First-principles data

Al6N5 [P3m1, No. 156] | r2SCAN, from the optical spectrum | plasma energy of the free electrons: 3.24 eV
Mg4PdAu3 [Im-3m, No. 229] | r2SCAN, from the optical spectrum | plasma energy of the free electrons: 7.78 eV
MgTi2WN4 [P6_3/mmc, No. 194], wavelength: 633, thickness: 10 | PBEsol, from the optical spectrum | plasma energy of the free electrons: 3.64 eV
Ag3Br [Pmma] | r2SCAN, from the optical spectrum | plasma energy of the free electrons: 3.52 eV
Sc2OS [P6_3/mmc, No. 194] | r2SCAN+rVV10, from the optical spectrum | plasma energy of the free electrons: 1.77 eV
Ba2TaO4 [P4/mmm, No. 123] | r2SCAN, from the optical spectrum | plasma energy of the free electrons: 3.12 eV
Li2Zr3N4 [R-3m] | r2SCAN, from the optical spectrum | plasma energy of the free electrons: 4.18 eV
PtAuGa4 [P4/mmm, No. 123] | r2SCAN, from the optical spectrum | plasma energy of the free electrons: 7.66 eV